{"formula": "tetragonal BaSrCa₂Nb₄O₁₂", "sg": "I4mm, #107", "xc": "SevenNet-l3i5 (machine-learned potential)", "remark": "doubtful: the cell and its end members may not have kept one structure", "excess enthalpy over a mechanical mixture of P4mm BaCaNb₂O₆ and P4mm SrCaNb₂O₆ [meV per atom]": -0.042}